First-principles data

According to HSE06 + one-dimensional multiphonon theory, the vacancy-boron pair (V_Si–B_Si) in silicon (Si) (net spin 1 μB at charge 0 and 2 μB at charge -1) (remark: the spin is unsure; the carrier changes its orbital on the way; from an extrapolated curve; such values missed their lab check badly, and real capture can be far faster) has an electron capture cross section by direct multiphonon emission at 300 K for the defect in charge state 0 of 1.2e-15 cm², an electron capture cross section by direct multiphonon emission at 150 K for the defect in charge state 0 of 1.3e-15 cm², an electron capture cross section by direct multiphonon emission at 450 K for the defect in charge state 0 of 1e-15 cm², a direct multiphonon electron capture coefficient at 300 K for the defect in charge state 0 of 2.6e-08 cm³/s and a local Arrhenius activation energy of the electron-capture cross-section σn at about 300 K, trap charge 0 before capture of -0.01 eV. According to PBEsol, Ti on W's site at the 1/2⟨111⟩ 71° mixed dislocation in W (Im-3m) (Burgers vector 1/2⟨111⟩, line along ⟨111⟩, glide plane (110), one defect per 8.2 Å of line) has a dNN(Ti) at the dislocation core of 2.71 Å, a Löwdin Q(Ti), core site of 0.34 e, a lowest-energy site to core center distance of 2.4 Å and an excess Voronoi volume of its most stable site in the clean dislocation core of 13.0 %. According to rev-vdW-DF2, the reaction cyclo[C(C(C)(CH2))CH(O)CC(C)CHCH]* → CH2C(C)CCHCHC(C)CCHO* on Ru(0001) (remark: this method missed its lab check) has a reaction barrier measured from the adsorbed reactant of 0.46 eV. According to harmonic transition-state theory on RPBE//rev-vdW-DF2, the reaction Mo((CH3)3CN)2(N(CH3)2)2* → Mo((CH3)3CN)(N(CH3)2)2* + (CH3)3CN* on Mo(110) precovered with 4.6 NH per nm² (1.75 nm² cell) (remark: may be too fast, as any rise to the separated fragments isn't counted) has a log10 of the unblocked reaction probability per gas-surface encounter at 300 °C (no blocking by the layer) of -24.1. At the LDA + Landauer transport level, ruthenium at the Σ5 [001](310) symmetrical tilt grain boundary in fcc copper (substituting for Cu, 2.47 solute atoms per nm²) (remark: the same calculation in r2SCAN missed its lab check on pure metals' clean boundaries; what a magnetic solute adds depends strongly on the functional; the functionals differ on the solute's moment; may not be converged; its magnetic state is unsure) shows a specific resistance for spin-up electrons of 0.893 fΩ m² and a RA_↓ of 0.893 fΩ m². According to r2SCAN+rVV10, In_W point defect in suspended monolayer 2H-WSe2 (remark: not checked against measurements) has a formation energy when neutral (from solid In and bcc W) of 3.81 eV. According to harmonic transition-state theory on rev-vdW-DF2, the reaction SiHCl3* → SiHCl2* + Cl* on Co(0001) (remark: this method missed its lab check on barriers; it probably has a faster way to split; the saddle is mainly another motion than the bond's breaking; a reactant or product has no intact minimum; further bonds break past the saddle) has a base-10 logarithm of the forward reaction rate constant in s⁻¹ at 200 °C of 8.6, a base-10 logarithm of the forward reaction rate constant in s⁻¹ at 300 °C of 9.3, a base-10 logarithm of the forward reaction rate constant in s⁻¹ at 400 °C of 9.8 and a log10 of the reactive sticking coefficient at 300 °C of -3.3. At the r2SCAN on r2SCAN+rVV10 geometries level, a C atom (in C2H6Al; bonded to 3 H and Al, and to Ru of the surface) of reacted AlMe2Cl (split into C2H6Al (on Ru) and Cl (on Al and Ru)) on bare RuAl(110) (coverage 1.00 per nm²) (remark: other products may be lower) shows an initial-state Bader charge of C (no core hole) of -0.56 e, a Bader charge on core-ionised C, counting the hole's positive charge of -1.30 e and a Bader electron gain ΔN of the adsorbate in response to core ionization (overestimates the transferred charge) of 0.63.